r2SCAN meta-GGA run on rhombohedral ZnHgSe₂ (11-20) (space group R3m, no. 160), d_slab = 10.4 Å finished: ionization potential = 5.72 eV
r²SCAN+D3(BJ) run on PbFCl-type zirconium oxysulfide (100), d_slab = 19.9 Å finished: ionization potential = 6.09 eV
DFT (PBE) run on zinc blende mercury selenide (110) (space group F-43m, no. 216), d_slab = 20.0 Å finished: ionization potential = 5.29 eV [experiment: HgSe (F-43m): ionisation energy 5.8 eV (photoelectric threshold)]
PBE+D3(BJ) run on monoclinic In₃Se₂S (space group Cm, no. 8), two-dimensional (2D) nanosheet, 1-layer-thick film finished: ionization potential = 6.10 eV
HSE06 hybrid DFT run on trigonal SnSi₃C₄ (11-20) (space group P3m1, no. 156), d_slab = 6.4 Å finished: ionization potential = 5.71 eV
DFT (PBEsol) run on MgNb2O6 (space group P-421m), (100) surface, 7.1 Å film finished: ionization potential = 7.56 eV
PBE+D3(BJ) run on orthorhombic W₂S₃Te (space group Pmn2₁, no. 31), two-dimensional (2D) nanosheet, 2 monolayers (remark: doubtful) finished: ionization potential = 5.74 eV
DFT-LDA run on orthorhombic MoWO₆ (space group Pmc2₁, no. 26), two-dimensional (2D) nanosheet, 2 monolayers (remark: doubtful) finished: ionization potential = 9.11 eV
DFT-LDA run on monoclinic SnHf₂S₆ (space group C2/m, no. 12), two-dimensional (2D) nanosheet, 1-layer-thick film finished: ionization potential = 6.74 eV
PBE+D3(BJ) run on γ-InSe (space group R3m), sheet, 3 layers finished: ionization potential = 5.48 eV
HSE06@PBE run on calcium chloride, slab cut parallel to the (111) plane, ~8 Å thick, outermost Cl replaced by Br finished: ionization potential = 8.28 eV
r2SCAN meta-GGA run on wurtzite aluminum phosphide (11-20), d_slab = 11.7 Å finished: ionization potential = 6.04 eV
HSE06@PBE run on α-quartz silica (0001), d_slab = 18.4 Å finished: ionization potential = 9.79 eV [experiment: SiO2 (amorphous): ionisation energy 9.4 eV]
r²SCAN+rVV10 run on 4H-SnS2 (space group P63mc), sheet, 3 layers finished: ionization potential = 6.98 eV [experiment: SnS2 (P-3m1): ionisation energy 6.54 eV]
PBE+D3(BJ) run on alpha-lithium aluminate (11-20), d_slab = 4.2 Å finished: ionization potential = 5.24 eV
RPBE run on AlIn5As6 (space group Cm), (010) surface, 19.1 Å film finished: ionization potential = 4.75 eV
DFT-LDA run on trigonal In₂PSb (11-20) (space group P3m1, no. 156), d_slab = 8.7 Å finished: ionization potential = 5.14 eV
DFT (PBEsol) run on rock salt rubidium fluoride (001) (space group Fm-3m, no. 225), d_slab = 11.5 Å finished: ionization potential = 5.39 eV
HSE06 hybrid DFT run on half-Heusler yttrium platinum antimonide (110), d_slab = 9.2 Å finished: ionization potential = 3.72 eV
DFT (PBE) run on InGa3Se2S2 (space group Pm), sheet, 1 layer finished: ionization potential = 5.77 eV
HSE06@PBE run on hexagonal boron nitride (space group P-6m2, no. 187), two-dimensional (2D) nanosheet, 3 monolayers finished: ionization potential = 6.60 eV
DFT (PBEsol) run on trigonal ZnMgO₂ (11-20) (space group P3m1, no. 156), d_slab = 8.2 Å finished: ionization potential = 5.76 eV
DFT-LDA run on K4ZnP2 (space group R-3m), (11-20) surface, 14.1 Å film finished: ionization potential = 2.98 eV
DFT (PBE) run on rhombohedral HgCdS₂ (11-20) (space group R3m, no. 160), d_slab = 4.2 Å finished: ionization potential = 5.79 eV
DFT (PBE) run on tetragonal Si₅C (100) (space group I-4m2, no. 119), slab thickness 3.6 Å, H-passivated finished: ionization potential = 4.27 eV
RPBE run on InTe, sheet finished: ionization potential = 5.28 eV
HSE06 hybrid DFT run on HfSTe, sheet (remark: doubtful: the result may owe much to the strain of another method's geometry) finished: ionization potential = 4.74 eV
DFT (PBE) run on rhombohedral TaSiC₂ (11-20) (space group R3m, no. 160), d_slab = 6.4 Å finished: ionization potential = 4.01 eV
DFT-LDA run on trigonal Mg₃ICl₅ (space group P31m, no. 157), two-dimensional (2D) nanosheet, 2 monolayers finished: ionization potential = 7.26 eV
rVV10 run on InGaSe2 (space group Pm), sheet, 1 layer finished: ionization potential = 6.03 eV
DFT-LDA run on tetragonal Ge₃Si (100) (space group P-4m2, no. 115), slab thickness 13.9 Å, H-passivated finished: ionization potential = 4.40 eV
PBE0@PBE run on rhombohedral sodium tantalate (11-20) (space group R3c, no. 161), d_slab = 11.0 Å finished: ionization potential = 8.10 eV